Simulation summary

Formula; Space group; System; Method; Remark; Result; experimental value
AuGaSe2; P3m1, no. 156; -; DFT-PBE; doubtful; "theoretical density 6.574 g/cm3; length of lattice vector c 6.816 angstrom"; -
InN; F-43m, no. 216; -; DFT-PBE; -; "theoretical density 6.638 g/cm3; average nearest-neighbour interatomic distance 2.187 angstrom; unit-cell edge length a 5.051 angstrom; average of the 4 shortest interatomic distances from the In site 2.187 angstrom"; density 6.97 g/cm³ (cubic, X-ray), a = 4.98 Å (cubic, 300 K)
S5V2; P2/m, no. 10; under an applied pressure of 1.5 GPa; DFT-PBE; -; "theoretical density 2.890 g/cm3; average nearest-neighbour interatomic distance 2.253 angstrom; minimum distance from V to any other atom 2.195 angstrom"; S5V2 (phase not stated) at ambient pressure: density 3 g/cm³ (288 to 298 K)
CuZrO3; R3; -; DFT-PBEsol; not the ground state; "theoretical density 5.937 g/cm3; average nearest-neighbour interatomic distance 2.041 angstrom; unit-cell edge length a 5.334 angstrom; length of lattice vector c 13.81 angstrom; average of the 6 shortest interatomic distances from the Cu site 2.114 angstrom"; -
AsNbO4; Pnna; -; DFT-PBEsol; -; "theoretical density 4.832 g/cm3; average nearest-neighbour interatomic distance 1.839 angstrom; unit-cell edge length a 5.443 angstrom; unit-cell parameter b 11.70 angstrom; length of lattice vector c 5.005 angstrom; average of the 4 shortest interatomic distances from the As site 1.978 angstrom"; -
Sb3ScSeTe5; Cm, no. 8; -; PBE+D3(BJ); -; "theoretical density 6.420 g/cm3; average nearest-neighbour interatomic distance 2.863 angstrom; unit-cell edge length a 14.40 angstrom; unit-cell parameter b 4.095 angstrom; length of lattice vector c 9.921 angstrom; interaxial angle β in the conventional cell 94.92 °"; -
Cs2CuGaCl6; Fm-3m; -; DFT-PBEsol; -; "theoretical density 4.206 g/cm3; average nearest-neighbour interatomic distance 2.655 angstrom; unit-cell edge length a 9.886 angstrom; average of the 6 shortest interatomic distances from the Cu site 2.506 angstrom"; -
In2Sn; Fm-3m, no. 225; -; DFT-r2SCAN; -; "theoretical density 6.267 g/cm3; average nearest-neighbour interatomic distance 3.106 angstrom; unit-cell edge length a 7.174 angstrom; average of the 4 shortest interatomic distances from the In site 3.106 angstrom"; -